First-principles data

formula	symmetry	system	functional	remark	result
NEt3 adsorbed on Si0.5Ge0.5(100)-(2×1), with one H on each dimer atom	-	coverage 0.82 per nm², intact	HSE06-D3//r2SCAN+rVV10	not checked against measurements; one random arrangement of the alloy	adsorption energy (negative if bound) -0.51 eV
gas-phase ion-pair formation e⁻ + GaMe3(CO) → GaMe3⁻ + CO⁺ + e⁻	-	-	r2SCAN-D4//ωB97X-D3(BJ)	not checked against measurements	thermochemical threshold energy at 0 K 14.08 eV
OH⁻ attack on Si(SiH₃)F₂-H (a cluster representing silicon) with Si–H cleavage in water	-	associative pathway, 3 additional explicit waters, etchant concentration 1 mol/L	PBE0-D3(BJ)/SMD//B3LYP-D4	this method missed its lab check	Gibbs energy barrier at 25 °C (largest rise from the reactants or any minimum reached first) 62.6 kJ/mol; log10 of the Eyring rate per bond in s⁻¹ (25 °C, 1 mol/L of etchant) 1.8
bare Mo(110)	-	reaction Cl* + H* → HCl (ligand's removal by adsorbed hydrogen; following HCl → Cl* + H*), 1.12 nm² cell	rev-vdW-DF2//r2SCAN+rVV10	not checked against measurements	reaction energy (to the separated products) 2.84 eV
intermediate of the gas-phase ligand exchange MoH2Cp2 + AlCl3 → MoH2CpCl + AlCpCl2	-	singlet state, after bond formation but before bond cleavage	ωB97X-D3(BJ)	-	Al-C distance (bond that the reaction forms) 1.95 Å; Al-C Mayer bond order (bond that the reaction forms) 0.92
dissociation of adsorbed O₃ into adsorbed O₂ and O on Ru(0001) with 1.9 preadsorbed Cp ligands per nm²	-	cell cross-section 1.59 nm^2	harmonic transition-state theory on optB88-vdW//rev-vdW-DF2	the same calculation in rev-vdW-DF2 missed its lab check on clean surfaces' barriers; an adsorbed state may be short-lived; no saddle, as the path falls straight to the products; may be too fast, as any rise to the separated fragments isn't counted; a reactant or product has no intact minimum	log10 of the backward rate constant in s⁻¹ (300 °C, per site at unit coverages) -12.6
random wurtzite Al0.917B0.083N alloy	-	-	DFT (r2SCAN)	-	mean Bader charge of Al 2.50 e; mean Bader charge of B 2.18 e; mean Bader charge of N -2.47 e
diamond cubic elemental silicon	-	lattice vacancy adjacent to the oxygen interstitial, charge +1, spin 1/2, about C2v symmetry, nucleus: Si with 4 Si at 2.35 to 2.37 Å, 3.63 Å from the atom with the most spin, mean of 4 alike	hybrid DFT (HSE06)	the isotropic part lacks core polarization	principal ²⁹Si hyperfine value (smallest in size) -16.0 MHz; principal ²⁹Si hyperfine value (middle in size) -16.8 MHz; principal ²⁹Si hyperfine value (largest in size) -21.4 MHz
non-crystalline HfO₂ layer over a non-crystalline InGaZnO₄ underlayer	-	O atom (bonded to 1 H at 0.97 Å and 2 Hf at 2.23 to 2.25 Å; bonded to the added H; at the interface) at interstitial H (charge +1; 0.4 Å into the amorphous HfO2 from the interface) in a stack	r2SCAN ΔSCF on HSE06 geometries	atoms' shifts narrowly missed their lab check; one small model of the interface; includes a wider rearrangement of the stack	core-level O 1s binding-energy shift (relative to the same atom without the defect) 1.56 eV
the reaction MoO(OH)Cl2* → MoO2Cl2* + H* on Si-terminated Mo3Si(110)	-	-	RPBE//rev-vdW-DF2	-	activation barrier from the adsorbed reactant 0.96 eV
Co⁺ + O⁻ ion-pair channel in gas-phase electron–CoO collisions	-	-	B2GP-PLYP-D3(BJ)//ωB97X-D3(BJ)	not checked against measurements; spin-contaminated	thermochemical threshold energy at 0 K 9.40 eV
Si₄O₅N₂/Si(001)	-	Si atom (bonded to 2 O at 1.62 to 1.66 Å and 2 Si at 2.43 to 2.48 Å; 4.4 Å from the defect's centre; 0.5 Å into the Si from the interface) at interstitial H (charge +1; 0.9 Å into the Si from the interface) in a stack	r2SCAN ΔSCF on HSE06 geometries	atoms' shifts narrowly missed their lab check; one small model of the interface; the frozen core made Si's shifts 12% too large in test molecules	core-level Si 2p binding-energy shift (relative to the same atom without the defect) 0.26 eV
hexagonal pentatitanium trisilicide	P6₃/mcm	interstitial titanium	DFT (r2SCAN)	not checked against measurements; its lowest form is Ti on Si's site plus Si interstitial; uses lower magnetic states in which it wasn't relaxed	effective formation energy (stoichiometric crystal at 300 °C) 2.74 eV; binding energy (positive if they attract) (Ti on Si's site and Si interstitial) 0.47 eV
saddle point for the gas-phase MoOCl₄ + HCOOH → MoO(HCOO)Cl₃ + HCl protonolysis reaction	-	on the singlet potential energy surface	ωB97X-D3(BJ)	-	magnitude of the imaginary frequency 36 cm-1; total Hirshfeld charge on the first reactant's atoms 0.10 e
the Σ49 (9-14)[11-2] symmetric tilt grain boundary in bcc W	-	-	r2SCAN + Landauer transport	this method missed its lab check	specific resistance 1.61 fΩ m²; mean electron reflection probability 58.0 %; Landauer conductance per area 0.3595 ×10¹⁵ S/m²
beta-trisilicon tetranitride	P6₃/m	substitutional boron impurity at the silicon site, lowest-energy structure taken separately for each charge	hybrid DFT (HSE06)	the supercell may bias an open shell's anisotropy; not checked against measurements	transition level above the valence band top at a hydrostatic volume change of -1.5% (0/-1) 0.784 eV; transition level above the valence band top at a hydrostatic volume change of +1.5% (0/-1) 0.814 eV; transition level above the valence band top at -2% biaxial strain in the (001) plane (0/-1) 0.641 eV; transition level above the valence band top at -1% strain under uniaxial stress along [100] in the most favourable orientation (0/-1) 0.773 eV; transition level above the valence band top at +1% strain under uniaxial stress along [100] in the most favourable orientation (0/-1) 0.830 eV
RhAl	Pm-3m	Cl migration by the interstitial mechanism, under 1 bar each of HCl and H2, as if the solution stayed dilute and no compound formed	r2SCAN+rVV10 + harmonic transition-state theory on rescaled r2SCAN geometries and vibrations	not checked against measurements; the small cell strains the interstitial, raising its energy; the small cell strains the saddle, raising its energy	log10 of the permeability in atoms/(m s) (100 °C) -98.1; log10 of the permeability in atoms/(m s) (400 °C) -46.7; log10 of the permeability in atoms/(m s) (800 °C) -22.7
a-SiO₂ (4.1 OH/nm²)	-	bis(tert-butylimido)bis(dimethylamido)molybdenum adsorbed on a full inhibitor layer of acetic acid (bound by AcOH + OH* → C2H3O2* + H2O; 3.4 per nm²), A = 1.45 nm², P = 10 Pa	transition-state theory on ωB97M-V//r2SCAN+rVV10	not checked against measurements; one patch of a glass that a learned potential made; the slab has a lower form; with estimated vibrations	log10 of the equilibrium fractional coverage by the intact molecule, ignoring reactions (250 °C) -7.3
cubic copper	Fm-3m	adsorbed O* on the (111) facet, unreconstructed vicinal (557), A-type steps, 12.4 Å terraces, one O per 7.6 Å of step, O in an hcp site at the step, bound to 2 edge and 1 terrace Cu atoms	DFT (PBEsol)	-	height above the unrelaxed step edge 1.07 Å; offset from the unrelaxed step edge towards the lower terrace -0.63 Å; shortest O-Cu distance 1.85 Å
TaP	I41md	free-standing 0.49 nm diameter [100] nanowire, 4 atoms per repeat, as Ta2P2, 300 K, current along the wire	DFT (r2SCAN)	not checked against measurements; gapped, so only thermal carriers conduct and the value is very unsure; another spin state competes	ballistic conductance 0.0277 G₀; ballistic conductance per cross-sectional area 0.0113 ×10¹⁵ S/m²; ratio to the bulk's ballistic conductance per area 0.222; ratio to the bulk's conductivity (at the same constant relaxation time) 0.0669
the gas-phase reaction AuMe(NH3) → AuMe + NH3	-	-	a collision-limit estimate on ωB97M(2)//PBE0-D3(BJ)	not checked against measurements	log10 of an upper bound on the high-pressure rate constant in s⁻¹ (200 °C) 3.0; log10 of an upper bound on the high-pressure rate constant in s⁻¹ (300 °C) 5.4; log10 of an upper bound on the high-pressure rate constant in s⁻¹ (400 °C) 7.1
surface reaction Ta(HF)(NH)F₃* → Ta(NH)F₃* + HF* on the N termination of ε-phase TaN(10-11)	-	-	harmonic transition-state theory on RPBE//rev-vdW-DF2	a reactant or product has no intact minimum	log10 of the forward rate constant in s⁻¹ (200 °C) 4.4; log10 of the forward rate constant in s⁻¹ (300 °C) 5.9; log10 of the forward rate constant in s⁻¹ (400 °C) 6.9
a single Ru adatom at a close-packed step of fcc Co(100)	-	-	r2SCAN+rVV10	this method missed its lab check on metal adatoms; the adatom is metastable, as it's lower once it enters or rearranges the surface	adsorption energy at the step's foot, from the free atom (negative if bound) -5.739 eV
gaseous Si(tBu)Cl2	-	name: (tert-butyl)dichlorosilicon	ωB97M-V//ωB97X-D3(BJ)	not checked against measurements	vertical ionization energy 7.96 eV; adiabatic ionization energy 6.91 eV; vertical electron affinity 1.43 eV; anion vertical detachment energy 2.97 eV